Computed values

compound, theory, result
Ce:{Lu12}[Ga8](Al12)O48, VASP (PBE), lattice constant of the host 12.099 Å; emission energy 2.614 eV
Ce:{Lu6Y6}[Al4Mg2Sc2](Al5Ga5Si2)O48, VASP (LDA), lattice constant of the host 11.966 Å; emission energy 2.551 eV; vibrational width at 300 K 231 meV